Computed values

| formula | space group | theory | result |
|---|---|---|---|
| ordered AgInSe0.5Te1.5 | No. 5 | BEEF-vdW | calculated gap between filled and empty levels 0.161 eV |
| ErOs2Si2 | No. 139 | r2SCAN | net magnetic moment 0.61 μB/atom |